DFT results

| Crystal | Symmetry | Method | Result |
|---|---|---|---|
| Sr₂TiPt₄Ge₃ | P-4m2, No. 115 | DFT-r2SCAN | field gradient Vzz (Sr) 2.65 ×10²¹ V/m²; field gradient's asymmetry (Sr) 0.38; quadrupole coupling size (Sr) 19.5 MHz; highest NQR line (Sr) 3.22 MHz; field gradient Vzz (Ti) 0.91 ×10²¹ V/m²; field gradient's asymmetry (Ti) 0.00 |
| Er₂WO₆ | P2/c, No. 13 | DFT-r2SCAN | field gradient Vzz (W) -27.7 ×10²¹ V/m²; field gradient's asymmetry (W) 0.32 |
| CsScMo2O8 | P-3m1 | DFT-r2SCAN | field gradient Vzz (Cs) -4.41 ×10²¹ V/m²; field gradient's asymmetry (Cs) 0.00; quadrupole coupling size (Cs) 0.366 MHz; highest NQR line (Cs) 0.078 MHz; field gradient Vzz (Sc) -0.66 ×10²¹ V/m²; field gradient's asymmetry (Sc) 0.00 |
| FeTaSe3 | Cmc21 | r2SCAN+rVV10 | field gradient Vzz (Fe) -7.21 ×10²¹ V/m²; field gradient's asymmetry (Fe) 0.33; field gradient Vzz (Ta) 9.25 ×10²¹ V/m²; field gradient's asymmetry (Ta) 0.62; quadrupole coupling size (Ta) 709 MHz; highest NQR line (Ta) 146 MHz |
| LaScO₃ | I4/mcm, No. 140 | DFT-r2SCAN | field gradient Vzz (La) -24.5 ×10²¹ V/m²; field gradient's asymmetry (La) 0.00; quadrupole coupling size (La) 122 MHz; highest NQR line (La) 26.1 MHz; field gradient Vzz (Sc) -2.45 ×10²¹ V/m²; field gradient's asymmetry (Sc) 0.00 |
| CuMnPdO4 | Imma | r2SCAN+U | field gradient Vzz (Cu) -2.00 ×10²¹ V/m²; field gradient's asymmetry (Cu) 0.57; quadrupole coupling size (Cu) 10.6 MHz; highest NQR line (Cu) 5.61 MHz; field gradient Vzz (Mn) -3.53 ×10²¹ V/m²; field gradient's asymmetry (Mn) 0.78 |
| cubic Cr₃B₇O₁₃Cl | - | r2SCAN+U | field gradient Vzz (Cr) -3.15 ×10²¹ V/m²; field gradient's asymmetry (Cr) 0.00; quadrupole coupling size (Cr) 11.4 MHz; highest NQR line (Cr) 5.71 MHz; field gradient Vzz (Cl) 0.045 ×10²¹ V/m²; field gradient's asymmetry (Cl) 0.00 |
| Hf₅Mn₄Rh | P4/mmm, No. 123 | DFT-r2SCAN | field gradient Vzz (Rh) -5.69 ×10²¹ V/m²; field gradient's asymmetry (Rh) 0.00 |
| Rb₂KIrO₆ | Fm-3m, No. 225 | DFT-r2SCAN | field gradient Vzz (Rb) 0.00 ×10²¹ V/m²; field gradient Vzz (K) 0.00 ×10²¹ V/m²; field gradient Vzz (Ir) 0.00 ×10²¹ V/m²; field gradient Vzz (O) 3.17 ×10²¹ V/m²; field gradient's asymmetry (O) 0.00; quadrupole coupling size (O) 1.96 MHz |
| MnPd₅Au₆ | Immm, No. 71 | DFT-r2SCAN | field gradient Vzz (Mn) 1.10 ×10²¹ V/m²; field gradient's asymmetry (Mn) 0.44; quadrupole coupling size (Mn) 8.76 MHz; highest NQR line (Mn) 2.54 MHz |
| CrRh₈ | I4/mmm, No. 139 | DFT-r2SCAN | field gradient Vzz (Cr) -0.07 ×10²¹ V/m²; field gradient's asymmetry (Cr) 0.00; quadrupole coupling size (Cr) 0.237 MHz; highest NQR line (Cr) 0.119 MHz |
| Au₈SnSb₂ | P-1, No. 2 | DFT-r2SCAN | field gradient Vzz (Sn) 10.9 ×10²¹ V/m²; field gradient's asymmetry (Sn) 0.63; field gradient Vzz (Sb) -2.61 ×10²¹ V/m²; field gradient's asymmetry (Sb) 0.48; quadrupole coupling size (Sb) 34.3 MHz; highest NQR line (Sb) 9.87 MHz |